| formula | space group | method | result |
|---|---|---|---|
| scandium aluminum nitride (Sc6Al2N) | Fm-3m | N12 | energy of formation -0.67 eV/atom |
| Ba2Mg3In4Al intermetallic | P-4m2 | HSE | density of states within about 0.4 eV of the Fermi level 0.373 states/eV per atom |